DFT results

When tetragonal ScBe₂B₂C (I4/mmm, no. 139) is calculated with r2SCAN, the net spin moment is 0.00 Bohr magnetons per atom. We ran r2SCAN+rVV10 on rhombohedral CaCu₄P₂ (R-3m, no. 166) and found that its net spin moment is 0.00 Bohr magnetons per atom. When cubic Li₂TlSb (Fm-3m, no. 225) is calculated with HSE06, the net spin moment is 0.00 Bohr magnetons per atom. When tetragonal Sr₆Hg₄Si (P4/mmm, no. 123) is calculated with r2SCAN, the net spin moment is 0.00 Bohr magnetons per atom. When orthorhombic Li₂CaSiO₄ (lithium calcium orthosilicate) (Pmn2₁, no. 31) is calculated with r2SCAN, the net spin moment is 0.00 Bohr magnetons per atom. We ran r2SCAN on rhombohedral Mo₂Ag₅Zn₁₃ (R-3m, no. 166) and found that its net spin moment is 0.00 Bohr magnetons per atom. We ran PBE on monoclinic BiNbO₄ (bismuth orthoniobate) (P2/c, no. 13) and found that its net spin moment is 0.00 Bohr magnetons per atom. When cubic Ir₄InSb₁₂ (Im-3, no. 204) is calculated with r2SCAN, the net spin moment is 0.00 Bohr magnetons per atom.